Simulation summary

Crystal & Symmetry & System & Method & Share of the lattice thermal conductivity that is tunnelling between modes at 300 K by the Boltzmann equation in r2SCAN, with one element's mass changed [%] & Share of the heat-carrying phonons' scattering that is by four-phonon collisions at 300 K by the Boltzmann equation in r2SCAN, with one element's mass changed [%] & Free path beyond which half of the heat is carried at 300 K by the Boltzmann equation in r2SCAN, with one element's mass changed [nm] & Lattice thermal conductivity along a at 300 K by the Boltzmann equation in r2SCAN, with one element's mass changed [W/(m K)] & Lattice thermal conductivity along b at 300 K by the Boltzmann equation in r2SCAN, with one element's mass changed [W/(m K)] & Lattice thermal conductivity along c at 300 K by the Boltzmann equation in r2SCAN, with one element's mass changed [W/(m K)] \\
\hline
delafossite CuAlO2 & R-3m & temperature: 300, mass of: Cu, mass: 27.0 & Boltzmann equation in r²SCAN, with Cu's mass set to 27 & 0.31 & 8.5 & 59.3 & 58.96 & 58.96 & 81.81 \\
MoB3As5 & P3m1, No. 156 & temperature: 300, mass of: Mo, mass: 184.0 & Boltzmann equation in r²SCAN, with Mo's mass set to 184 & 0.00 & 7.0 & 202.2 & 104.58 & 104.58 & 26.75 \\
SrRbAsO3 & P2_13, No. 198 & temperature: 300, mass of: Rb, mass: 132.9 & Boltzmann equation in r²SCAN, with Rb's mass set to 132.9 & 28.61 & 17.0 & 20.5 & 0.69 & 0.69 & 0.69 \\
pyrochlore Y2Ge2O7 & Fd-3m & temperature: 300, mass of: Y, mass: 22.0 & Boltzmann equation in r²SCAN, with Y's mass set to 22 & 8.10 & 3.3 & 38.2 & 8.50 & 8.50 & 8.50 \\
Sc3YO6 & Ia-3, No. 206 & temperature: 300, mass of: Y, mass: 45.0 & Boltzmann equation in r²SCAN, with Y's mass set to 45 & 12.00 & 3.0 & 56.7 & 9.80 & 9.80 & 9.80 \\
zinc-blende magnesium monosulfide & - & temperature: 300, mass of: S, mass: 79.0 & Boltzmann equation in r²SCAN+rVV10, with S's mass set to 79 & 0.38 & 14.8 & 89.3 & 36.17 & 36.17 & 36.17 \\
CdGa4P4S & R3m & temperature: 300, mass of: Cd, mass: 69.7 & Boltzmann equation in r²SCAN, with Cd's mass set to 69.7 & 0.61 & 13.0 & 199.1 & 30.71 & 30.71 & 17.16 \\
Bi3LuSr3 & P2_13, No. 198 & temperature: 300, mass of: Lu, mass: 138.9 & Boltzmann equation in r²SCAN+rVV10, with Lu's mass set to 138.9 & 26.28 & 11.9 & 8.4 & 0.65 & 0.65 & 0.65 \\
PtSnS4 & P-3m1 & temperature: 300, mass of: Pt, mass: 118.7 & Boltzmann equation in r²SCAN+rVV10, with Pt's mass set to 118.7 & 0.00 & 4.0 & 112.8 & 54.29 & 54.29 & 1.49 \\
ordered Ge0.75Si0.25O2 & Cmmm, No. 65 & temperature: 300, mass of: Si, mass: 47.9 & Boltzmann equation in r²SCAN, with Si's mass set to 47.9 & 1.23 & 2.3 & 63.1 & 38.63 & 34.60 & 52.22 \\
chalcopyrite ZnGeP2 & I-42d & temperature: 300, mass of: Zn, mass: 9.0 & Boltzmann equation in r²SCAN, with Zn's mass set to 9 & 0.33 & 5.9 & 463.7 & 50.53 & 50.53 & 50.92 \\
AlZnAsSe & R3m, No. 160 & temperature: 300, grain: 20, mass of: Zn, mass: 9.0 & Boltzmann equation in r²SCAN+rVV10, with Zn's mass set to 9 & 0.25 & 12.2 & 165.0 & 45.54 & 45.54 & 44.32 \\